We ran r2SCAN, harmonic on Ti5Be2B8 (Amm2) (element: Ti) and found that its RMS displacement of Ti along one axis at 298 K (r2SCAN) is 0.048 Å.